At the MACE-MPA-0 (machine-learned potential) level, MgGa2SeSTe2 (P1) shows a volume of 29 Å³ per atom.
At the DFT-HSE06 level, ordered PbS0.5Te0.5(11-20) (R3m) (12.8 Å film) shows a theoretical smallest direct gap of 1.747 eV.
According to DFT-r2SCAN, ordered Mg0.75Zn0.25O (P4/nmm) has a theoretical widest gap near the Fermi level of 3.330 eV and a theoretical gap between filled and empty levels of 3.330 eV.
According to MS1, beta-TaNO (P21/c) has a theoretical widest gap near the Fermi level of 2.200 eV and a theoretical gap between filled and empty levels of 2.200 eV. Experiment gives TaNO (P21/c) a band gap of 2.4 eV (powder, metal-loaded photocatalyst).
At the DFT-PBEsol level, a neutral Ni vacancy in WRu2Ni (P4/mmm) (32-atom cell) shows a density of states within about 0.4 eV of the Fermi level of 0.779 states/eV per atom.
At the rVV10 level, a sheet of V2SnPt2Se10 (Cm) (1 layer) shows a density of states within about 0.2 eV of the Fermi level of 0.359 states/eV per atom, a spin polarisation near the Fermi level of 54.27 % and a largest spin moment on one atom of 1.255 μB.
At the DFT-r2SCAN level, BaMg5Pt2(010) (Immm) (4.1 Å film) shows a surface energy of 0.8 J/m².
According to DFT (LDA), TaNiGe(100) (Pnma) (6.2 Å film) (remark: doubtful: it includes the strain energy of another functional's geometry) has a surface energy of 3.3 J/m².
According to DFT-PBEsol, Ti5CuAl4(101) (P4/mmm) (5.5 Å film) has a mean distance to the nearest neighbour of 2.679 Å, a distance between the film's outermost nuclei of 5.341 Å and a shortest distance between two atoms of 2.582 Å.
According to DFT-r2SCAN, NiPt3S4 (Fmmm) has a density of 8.937 g/cm³, a mean distance to the nearest neighbour of 2.255 Å, a lattice constant a of 6.794 Å, a lattice constant b of 6.985 Å, a lattice constant c of 12.10 Å and a mean distance from Pt to its 4 nearest neighbours of 2.317 Å.
At the DFT-HSE06 level, the (10-10) surface of MgCd2S3 (P-3m1) (9.8 Å film) shows a theoretical smallest direct gap of 1.528 eV.
According to LC-ωPBE, MgZnAl4O8 (R3m) has a theoretical widest gap near the Fermi level of 11.05 eV and a theoretical gap between filled and empty levels of 11.05 eV.
According to DFT-r2SCAN, a neutral vacancy on the C sublattice (V_C) (next to 2 Ta and 4 Ti) in TiTaC2 (P4/mmm) (32-atom cell) has a mean outward shift of the defect site's first shell of neighbours of 0.108 Å and a largest shift of a host atom of 0.119 Å.
At the DFT (LDA) level, a neutral vacancy on the N sublattice (V_N) (next to 1 B) in Ga2BN3 (Imm2) (30-atom cell) (remark: doubtful: the moment doesn't fit the electron count, so bands are partly filled on this k-mesh) shows a net spin moment of the cell of 0.746 μB and a largest spin moment on one atom of 0.120 μB.
At the DFT-PBEsol level, a neutral vacancy on the Ga sublattice (V_Ga) (site 1 of 2) in InGa2P3 (C2) (36-atom cell) shows a theoretical widest gap near the Fermi level of 1.161 eV and a theoretical gap between filled and empty levels of 0.000 eV.
At the DFT-PBEsol level, RbVCl6 (Imm2) shows a theoretical band gap of 0.8 eV.